First-principles data

Yb-doped rocksalt GaN with 33.3% of the cation sites substituted (unstressed, disorder represented by a single Ga32Yb16N48 quasirandom cell) was studied in HSE06 on r2SCAN+rVV10 geometries (remark: the same calculation in r2SCAN+rVV10 missed its lab check), where its energy relative to the wurtzite phase equals 457.3 meV per formula unit. Within DFT-PBEsol, AlN in the NaCl (B1) structure containing 6.25% zinc and 2.08% molybdenum on the metal sites (unstressed, disorder represented by a single Al44Zn3MoN48 quasirandom cell) (remark: the same calculation in r2SCAN+rVV10 missed its lab check) is found to have an energy relative to the wurtzite phase of 224.8 meV per formula unit.